Calculated properties

HISS run on near-interface O vacancy with H incorporated in an amorphous Al₂O₃/bixbyite In₂O₃(001) stack, in bixbyite In₂O₃, 4.7 Å from interface 1 (remark: one site in one model; the passivant doesn't stay bonded at the defect; its depth differs with its charge; the same calculation in HSE06 missed its lab check) finished: transition level above valence band of bixbyite In2O3 (+3/+1) = 2.70 eV